First-principles data

Q: What does DFT (PBEsol) give for trigonal ordered Ga0.5Al0.5As in P3m1, no. 156 (with the lattice vectors of GaAlP2) (remark: without LO-TO splitting)?
A: The highest zone-center phonon is 425 cm⁻¹.

Q: What does MACE-MPA-0 (machine-learned potential) give for trigonal Hg2 Mn6 S7 Se1 in P3m1, no. 156 (remark: not the ground state; without LO-TO splitting)?
A: The highest zone-center phonon is 277 cm⁻¹.